Barium replacing hafnium in monoclinic hafnia (P2<sub>1</sub>/c, no. 14) (charge -1, spin 1/2, about C1 symmetry, nucleus: Hf with 7 O at 1.98 to 2.33 Å, 2.28 Å from the atom with the most spin) was studied in PBEsol on HSE06 geometries (remark: this charge is never the stable one), where its net spin on the atom (in its Voronoi cell) equals -0.009 electrons.